Calculated properties

compound  space group  theory  result
GaIrRhZr  I-4m2, tetragonal  r²SCAN  Ga-site V$_{zz}$ 0.85 ×10²¹ V/m²; η$_Q$(Ga) 0.00; size of the Ga NMR quadrupolar coupling C$_Q$ 3.50 MHz; highest ν$_{NQR}$(Ga) 1.75 MHz
InPtDy  P-62m, hexagonal  r²SCAN  In-site V$_{zz}$ 3.47 ×10²¹ V/m²; η$_Q$(In) 0.91; size of the In NMR quadrupolar coupling C$_Q$ 64.7 MHz; highest ν$_{NQR}$(In) 10.0 MHz
YLa$_2$O$_3$  P-3m1, trigonal  r²SCAN  La-site V$_{zz}$ -7.68 ×10²¹ V/m²; η$_Q$(La) 0.00; size of the La NMR quadrupolar coupling C$_Q$ 38.3 MHz; highest ν$_{NQR}$(La) 8.20 MHz; Y-site V$_{zz}$ 5.33 ×10²¹ V/m²; η$_Q$(Y) 0.00
SnZnRbCs  P2$_1$/m, monoclinic  r²SCAN  Sn-site V$_{zz}$ -1.90 ×10²¹ V/m²; η$_Q$(Sn) 0.88
Ag$_2$Y$_{13}$  P-1, triclinic  r²SCAN  Ag-site V$_{zz}$ -3.40 ×10²¹ V/m²; η$_Q$(Ag) 0.91
Sc3Hf4  P63/m  r²SCAN  Sc-site V$_{zz}$ 2.82 ×10²¹ V/m²; η$_Q$(Sc) 0.22; size of the Sc NMR quadrupolar coupling C$_Q$ 15.0 MHz; highest ν$_{NQR}$(Sc) 3.20 MHz
BiGa$_3$Pt$_4$La$_2$  P-4m2, tetragonal  r²SCAN  La-site V$_{zz}$ 6.66 ×10²¹ V/m²; η$_Q$(La) 0.59; size of the La NMR quadrupolar coupling C$_Q$ 33.2 MHz; highest ν$_{NQR}$(La) 6.86 MHz; Bi-site V$_{zz}$ -27.7 ×10²¹ V/m²; η$_Q$(Bi) 0.00
OsPbO$_3$  Fd-3m, cubic  r²SCAN  Pb-site V$_{zz}$ -37.5 ×10²¹ V/m²; η$_Q$(Pb) 0.07; O-site V$_{zz}$ 6.07 ×10²¹ V/m²; η$_Q$(O) 0.58; size of the O NMR quadrupolar coupling C$_Q$ 3.76 MHz; highest ν$_{NQR}$(O) 1.07 MHz